Y3Ge8 (space group Immm), (010) surface by r2SCAN → specific surface energy 0.8 J/m^2
Mo2Ni3Si (space group P63/mmc) by r2SCAN → bulk modulus B 261 GPa
CdZnSi2P4 (space group I-4, tetragonal) by a fit to the RPA's screening (on r2SCAN's bands) → range-separation parameter 1.25 Å⁻¹
Mg3InTi12N12S6 (space group P-31m, trigonal) by r2SCAN → mean atomic volume 13 Å^3/atom